First-principles data

At the HSE06 ΔSCF on r2SCAN+rVV10 geometries level, an Al atom (bonded to O and 2 C, and to 3 O of the surface) of intact adsorbed AlMe2(OiPr) on clean α-Al$_{2}$O$_{3}$(0001) (coverage 0.73 per nm²) (remark: not checked against measurements; at best metastable, as a reacted form is lower) shows a shift in aluminum 2p3/2 binding energy from that of aluminum bonded to O and 2 C in dimethylaluminium isopropoxide vapour of 0.44 eV.